TiNi$_6$Ge$_6$ [P6/mmm, #191] by r2SCAN => computed band gap 0.0 eV
Ti$_2$NbPd [P4/mmm, #123], (110) surface, 11.2-Å-thick slab by LDA => computed band gap 0.0 eV
LaY$_5$Sb$_6$ [C2/m, #12] by PBEsol => atomic volume 29 Å³ per atom
rock-salt CrN [Fm-3m], As substituting for Cr, 1 in 16 by HSE06 (remark: not the ground state) => substitutional energy 4.1 eV
NiAg11Sn4 [Pmm2], In substituting for Sn (site 1 of 4), 1 in 8 by r2SCAN+SOC (remark: doubtful: it includes the strain energy of another functional's geometry) => substitutional energy -0.3 eV
K$_6$O$_2$Se [P$\bar{3}$1m, #162], (11$\bar{2}$0) surface, 13.8-Å-thick slab by LDA => VBM depth below vacuum 2.0 eV
Ti$_5$NbAl$_2$C$_4$ [P3m1, #156] by LDA => density of states within about 0.4 eV of the Fermi energy 0.341 states/eV per atom
rhombohedral bismuth(III) telluride by r2SCAN+D3(BJ) => hole conductivity effective mass (directional harmonic mean) 0.165 m0; vs experiment: hole mass 0.21 m_e (300 K)
AsSe$_2$ [C2, #5] by LDA => hole conductivity effective mass (directional harmonic mean) 0.507 m0
Mg$_4$Cu$_2$Zn [R$\bar{3}$m, #166], (0001) surface, 7.0-Å-thick slab by PBEsol => surface formation energy 0.9 J m-2
β-cuprous iodide [P$\bar{3}$m1, #164], 2D sheet, 1 monolayer by HSE06+D3 => average nearest-neighbor distance 2.625 angstrom, out-of-plane distance between the outermost atoms 3.759 angstrom, lattice parameter a 4.186 angstrom
MgHg2Zn2Se5 [I-4m2], (100) surface, 4.2 Å film by HSE06 => electron affinity (EA) 3.6 eV